compound	case	functional	remark	result
corundum (Al2O3)	Fe interstitial (Fe_i), M_tot = 2 μ_B at q = +2, M_tot = 3 μ_B at q = +1, metastable state at q = +2	HISS	a lower electronic state was found; such values missed their lab check	vertical emission energy for radiative electron capture at charge state +2 3.06 eV; vertical optical ionization energy, electron to the conduction band, initial charge state +1 6.23 eV; photon energy of vertical emission on hole capture at charge +1, if radiative 3.21 eV; vertical valence-band-to-defect transition energy, initial charge +2 6.38 eV
GaN	complex formed by Ga-site Fe and a vacancy on the N sublattice (Fe_Ga–V_N), spin magnetic moments of 4 and 5 μB in charge states +2 and +1, respectively	HSE06	such energies were too low in their lab check	vertical emission energy for radiative electron capture at charge state +2 1.42 eV; vertical valence-band-to-defect transition energy, initial charge +2 1.79 eV
Si	complex formed by substitutional B and the Mn interstitial (B_Si–Mn_i), spin magnetic moments of 5 and 4 μB in charge states +1 and 0, respectively	r2SCAN	such energies were too low in their lab check	vertical emission energy for radiative electron capture at charge state +1 0.34 eV; vertical optical ionization energy, electron to the conduction band, initial charge state 0 0.47 eV; photon energy of vertical emission on hole capture at charge 0, if radiative 0.30 eV; vertical valence-band-to-defect transition energy, initial charge +1 0.43 eV
3C-SiC	Si-site Zn (Zn_Si), spin magnetic moments of 1 and 0 μB in charge states -1 and -2, respectively	HISS	such values missed their lab check	vertical emission energy for radiative electron capture at charge state -1 0.61 eV; vertical optical ionization energy, electron to the conduction band, initial charge state -2 1.58 eV; photon energy of vertical emission on hole capture at charge -2, if radiative 1.17 eV; vertical valence-band-to-defect transition energy, initial charge -1 2.14 eV